Q: What does PBEsol give for the Co1 Y3(001) surface [No. 62] (9.3 Å thick layer)?
A: The specific surface energy is 1.2 J m⁻².

Task: estimate the PBEsol result for S-site Nb in tavorite LiFeSO4F [No. 2] (on 1 of 4 sublattice sites).
Answer: energy of substitution -4.0 eV

Task: estimate the r2SCAN result for Sb-site Sn (site 3 of 6) in Ga2 In1 Sb3 [No. 156] (on 1 of 18 sublattice sites).
Answer: calculated gap between the highest occupied and lowest unoccupied levels 0.000 eV

Q: What does HSE06 give for ordered Sr0.5Ca0.5Ru2Ga5 [No. 12]?
A: The average volume per atom is 18 Å3/atom.

Q: What does vdW-DF-cx give for ordered Ba0.5Sr0.5IrO3 [No. 156] (remark: doubtful: it includes the strain energy of another functional's geometry)?
A: The heat of formation is -1.9 eV atom⁻¹.

Q: What does PBEsol give for the (110) surface of CrIr [P4/mmm] (16.8 Å film) (remark: doubtful)?
A: The mean nearest-neighbour (NN) spacing is 2.586 Å, the film thickness (nucleus to nucleus) is 15.01 Å and the shortest nearest-neighbor distance is 2.537 Å.

Q: What does PBEsol give for As substituting for O (next to 4 Cu) in Ag2Cu2O3 [Fddd] (1 in 12)?
A: The unit cell dimension a is 8.426 Å, the length of lattice vector b is 8.436 Å, the c is 10.71 Å, the average bond length at the dopant site (4 nearest neighbors) is 2.258 Å and the relative change in volume per atom is 4.504 %.

Q: What does MS-PBEl give for the ordered Ga0.5Al1.5NP(010) surface [No. 8] (5.2 Å thick layer) (remark: doubtful: it includes the strain energy of another functional's geometry)?
A: The specific surface energy is 0.6 J m⁻².

Q: What does LDA give for Ca-site Sr in Ca1 Cu4 In1 [No. 216] (on 1 of 4 sublattice sites) (remark: doubtful: it includes the strain energy of another functional's geometry)?
A: The energy of substitution is 0.8 eV.

Q: What does SevenNet-l3i5 (machine-learned potential) give for Co1 Nb4 Rh3 [No. 42]?
A: The average volume per atom is 16 Å3/atom.

Q: What does LDA give for the Mo2 Ru5(11-20) surface [No. 166] (4.0 Å thick layer)?
A: The density of electronic states g(E) within roughly 0.2 eV on either side of the Fermi level is 1.450 states/eV per atom.

Q: What does r2SCAN give for Ru-site Ca in TiSi2-type RuAl2 (on 1 of 8 sublattice sites)?
A: The calculated gap between the highest occupied and lowest unoccupied levels is 0.000 eV.

Task: estimate the PBEsol result for the Ag2 Al1 Cu1 Sc4(11-20) surface [No. 166] (4.7 Å thick layer).
Answer: electron work function 3.6 eV

Q: What does HSE06 give for Ca1 I4 Li2 [No. 12]?
A: The heat of formation is -1.6 eV atom⁻¹.

Q: What does SevenNet-l3i5 (machine-learned potential) give for Al4 Cr1 [No. 87] (remark: doubtful: it relaxed to a cell whose proportions differ from the given one's by over 8%; without LO-TO splitting)?
A: The top zone-centre optical mode is 349 1/cm.

Q: What does r2SCAN give for a neutral Fe vacancy in Fe1 Si1 Ti1 [No. 189] (periodic cell with 27 atoms)?
A: The density of electronic states g(E) within roughly 0.4 eV on either side of the Fermi level is 0.663 states/eV per atom, the spin polarization near the Fermi level is -12.92 %, the net spin magnetization integrated over the cell is 11.56 μ_B and the highest spin moment of any atom is 2.080 μ_B.